[r2SCAN] amorphous InGaZnO4 of low density (5.53 g/cm³), O atom (of a hydroxyl; neighbours In at 2.12 Å (which has 6 O), In at 2.23 Å (5 O), In at 2.58 Å (5 O); H at 0.978 Å; 0.98 Å from the defect) at interstitial H (charge -1; as a hydroxyl; nearest metals Ga at 2.4 Å, In at 2.6 Å, In at 2.7 Å, Ga at 2.7 Å and Ga at 2.9 Å) (remark: such values missed their lab check; a learned potential made the glass; metals trap two of the electrons, and in HSE06 such forms are almost never as stable as charge +1; the sign means little, as η is near 1): C_Q(¹⁷O) = -4.95 MHz, quadrupolar asymmetry = 0.93